DFT results

We ran HSE06 on r2SCAN geometries on an ordered alloy with germanium at a site fraction x = 1/32 on the silicon sublattice of silicon (Si) (Fd3̄m, no. 227) (electrically neutral I4̄3m cell of Si₃₁Ge, shear loading along [112̄] on (111), fully relaxed apart from the imposed shear) (remark: on a coarse k-mesh that may miss the band edges) and found that its Eg at the highest stress reached in r2SCAN (highest filled to lowest empty state, 0 if the impurity supplies carriers) is 0.00 eV.
We ran HSE06 on r2SCAN geometries on HfO2 (P21/c) (baddeleyite structure, axes a < b < c, β = 100°, in tension along [101], other stresses relaxed) (remark: on a coarse k-mesh that may miss the band edges) and found that its band-gap energy at the highest point of the r2SCAN stress–strain curve is 6.21 eV.
When tetragonal BTO (BaTiO₃) (P4mm, no. 99) (tetragonal perovskite structure, in shear on (010) along [100], other stresses relaxed) is calculated with r²SCAN (remark: in r2SCAN the structure is unstable, or nearly so, even before it's strained; on a k-mesh that may miss the band edges), the computed band gap at 0% shear strain is 2.22 eV, the computed band gap at 1.4% shear strain is 2.22 eV, the computed band gap at 3.5% shear strain is 2.19 eV, the computed band gap at 7% shear strain is 2.10 eV, the computed band gap at 10.5% shear strain is 1.95 eV and the computed band gap at 14% shear strain is 1.76 eV.
We ran r²SCAN on cleavage through a sheet of Mg on Al sites in the (10-10) plane of AlN (P63mc) (wurtzite structure, 1.62 Mg per nm² or 1 per 4 primitive cells of the plane, neutral cell, cut between atomic planes 1.79 Å apart, with Al and N outermost on both sides) (remark: on a k-mesh that may miss the band edges) and found that its computed bandgap at a rigid opening displacement of 0.25 Å is 0.23 eV, its computed bandgap at a rigid opening displacement of 0.45 Å is 0.32 eV, its computed bandgap at a rigid opening displacement of 0.65 Å is 0.33 eV, its computed bandgap at a rigid opening displacement of 0.9 Å is 0.31 eV, its computed bandgap at a rigid opening displacement of 1.4 Å is 0.40 eV and its computed bandgap at a rigid opening displacement of 2.2 Å is 0.47 eV.